Calculated properties

rock salt hafnium(III) nitride (001), 9.1 Å thin film by GGA-PBEsol -> WF 2.3 eV; vs expt.: HfN (Fm-3m): work function 3.7 eV
B2 CoFe (110) [Pm-3m, cubic], 6.0 Å thin film by GGA-PBE -> WF 4.9 eV